LaGaTe₂ (space group P2₁/m); a photovoltaic cell's simulation (drift-diffusion, with HSE06's gap and AMSET on r²SCAN's bands); optical-to-electrical conversion efficiency under 405 nm laser irradiation 29.1 %; fill factor (FF) under a 405 nm laser 84 %; short-circuit current density Jsc normalized to laser irradiance at 405 nm 327 mA/W; open-circuit voltage (VOC) at a laser wavelength of 405 nm 1.06 V
TiCoSi(100) surface (space group Pnma); r2SCAN; specific surface energy 2.6 J m-2